β-Si3N4(0001) with 6.0 NH2 and 6.0 NH per nm², etch step (*N)2(*NH)Si(NH2) + HI(g) → (*N)2(*NH)SiI + NH3(g) (HI replacing NH2), 1.50 nm² cell / r2SCAN+rVV10 (remark: a proton is already shared or passed in the adsorbed state) / zero-point energy correction to the pre-reaction adsorption energy: 0.19 eV